HSE06 hybrid DFT predicts that V_O near the a-Al2O3/a-SiO2 interface (within a-Al2O3, 1.2 Å beyond interface 1, first shell of 3 Al) (remark: one site in one model; shallow levels aren't counted; a nearby site is lower; a lower state of another sort isn't counted; includes a wider rearrangement of the stack; a lower structure may be missing) has a q(E_F = E_VBM), a-Al2O3 of 2 e and a q at E_F = E_CBM of amorphous Al2O3 of 0.00 e.